crystal, symmetry, method, heat of formation [eV atom⁻¹]
Nd4V5Si4O22, "P-1, #2", r2SCAN+U, -3.17
LaZrNi2, "P4/mmm, #123", r²SCAN, -0.28
LiAgTcBr6, P-31c, r2SCAN+rVV10, -0.80
Ti6GaC3, "P2_1/m, #11", r²SCAN, -0.72
InNb3Te3, "P2_1/m, #11", r2SCAN+rVV10, -0.39
Ca2Pt2As, "Immm, #71", r²SCAN, -1.07
BaIn2Sb4, Pnma, r2SCAN+rVV10, -0.50
Ba8CuGa2, C2/m, r²SCAN, -0.15
K3RuH7, "Fmm2, #42", r²SCAN, -0.34
C24H16Cl4I2N4O4Ru2, "P-1, #2", r2SCAN+rVV10, -0.25
LaMg3Pd2, "C2/m, #12", r²SCAN, -0.54
CaAu2Ga2, "I4/mmm, #139", r²SCAN, -0.58